DFT results

| Compound | Space group | System | Functional | Calculated max. energy gap near EF [eV] | Calculated highest occupied to lowest unoccupied eigenvalue gap [eV] |
|---|---|---|---|---|---|
| ScIn2Al3N6 | Cm | mercury replacing aluminum (site 2 of 3), 1 in 9 | SOGGA11 | 1.307 | 0.000 |